Simulation summary

the reaction CH* → C* + H* on Al/Ru-terminated RuAl(110) | r2SCAN+rVV10//rev-vdW-DF2 (remark: the same calculation in rev-vdW-DF2 missed its lab check; the slab's lower magnetic state isn't used) | activation barrier relative to the adsorbed reactant 0.96 eV